Simulation summary

According to PBE, AgB3P3 [Pm] has a formation energy per atom of 0.18 eV atom⁻¹.

At the PET-MAD-S 1.6 (machine-learned potential) level, Sn3CSi [R3m] shows a formation energy per atom of 0.59 eV atom⁻¹.

At the PBE level, RuAl2B6 [R-3m] (R-3m order with 58% unlike pairs) shows a formation energy per atom of 0.00 eV atom⁻¹.

At the PBE level, La2Pd2Bi [P4/mbm] (remark: doubtful: it includes the strain energy of another functional's geometry) shows a formation energy per atom of -0.88 eV atom⁻¹.

According to r2SCAN, MgZnO2 [P3m1] (remark: doubtful: it includes the strain energy of another functional's geometry) has a formation energy per atom of -2.24 eV atom⁻¹.

At the PBE level, Si2As2O [Cmc21] (remark: doubtful: it includes the strain energy of another functional's geometry) shows a formation energy per atom of -0.67 eV atom⁻¹.

According to PBE, AlGaSe3 [C2/m] has a formation energy per atom of -0.58 eV atom⁻¹.

According to SevenNet-l3i5 (machine-learned potential), PbGeSiO6 [P2] has a formation energy per atom of -1.58 eV atom⁻¹.

At the rev-vdW-DF2 level, ordered NbW0.5Mo0.5S4 [Pmm2] shows a formation energy per atom of -1.10 eV atom⁻¹.

According to rev-vdW-DF2, ordered WSe0.25Te1.75 [P3m1] has a formation energy per atom of -0.10 eV atom⁻¹.

At the PBE level, Mg2Pt3Zn [R-3m] shows a formation energy per atom of -0.66 eV atom⁻¹.

At the LDA level, InGa3Al2Sb6 [Cm] (remark: doubtful: it includes the strain energy of another functional's geometry) shows a formation energy per atom of -0.11 eV atom⁻¹.

At the PBE level, BaPbHf2O6 [Amm2] shows a formation energy per atom of -3.04 eV atom⁻¹.

According to rev-vdW-DF2, AgSn2SbBr8 [P4mm] has a formation energy per atom of -0.65 eV atom⁻¹.

At the PBE level, CSn3 [P-4m2] shows a formation energy per atom of 0.66 eV atom⁻¹.

According to LDA, Li2Mg3As2S [P4/mmm] (remark: doubtful: it includes the strain energy of another functional's geometry) has a formation energy per atom of -0.81 eV atom⁻¹.

At the SevenNet-l3i5 (machine-learned potential) level, Sr3HfTiO7 [I4mm] shows a formation energy per atom of -3.17 eV atom⁻¹.

According to MACE-MPA-0 (machine-learned potential), ScCu2InO4 [P-3m1] has a formation energy per atom of -1.89 eV atom⁻¹.

At the LDA level, Cd4S2SeTe [P3m1] shows a formation energy per atom of -0.53 eV atom⁻¹.

At the optB88-vdW level, ordered SnS1.25Te0.25Se0.5 [Cm] shows a formation energy per atom of -0.37 eV atom⁻¹.

According to PBE, AgSbSeTe [P3m1] has a formation energy per atom of -0.10 eV atom⁻¹.

According to PBE, Ca3Ni4Ge4 [I-43m] has a formation energy per atom of -0.55 eV atom⁻¹.

According to MACE-MPA-0 (machine-learned potential), Ge3Hf2SnO9 [P3m1] has a formation energy per atom of -2.26 eV atom⁻¹.

According to PBE+U, Gd12Fe2In3 [I4/mmm] has a formation energy per atom of -0.19 eV atom⁻¹.

According to PET-OMat-S (machine-learned potential), ordered MgS0.2Se0.6Te0.2 [Imm2] has a formation energy per atom of -1.19 eV atom⁻¹.

According to PBE, CaMg2Bi2 [P-3m1] (remark: doubtful: it includes the strain energy of another functional's geometry) has a formation energy per atom of -0.55 eV atom⁻¹.

At the PBE level, stannite Cu2CoSiS4 (remark: not the ground state) shows a formation energy per atom of -0.40 eV atom⁻¹.

According to PBE+D3(BJ), Na2ZnSnO4 [P1] (remark: doubtful: it includes the strain energy of another functional's geometry) has a formation energy per atom of -1.71 eV atom⁻¹.

At the PBE level, ZrV3Si4 [Pm] shows a formation energy per atom of -0.47 eV atom⁻¹.

According to r2SCAN, HfTiNbN3 [Cmcm] (remark: doubtful: it includes the strain energy of another functional's geometry) has a formation energy per atom of -1.71 eV atom⁻¹.

At the MACE-MPA-0 (machine-learned potential) level, ordered Sn0.75Si0.25O2 [Immm] shows a formation energy per atom of -1.98 eV atom⁻¹.

At the PBEsol level, ordered Ge0.5Si0.5O2 [P21/c] shows a formation energy per atom of -2.29 eV atom⁻¹.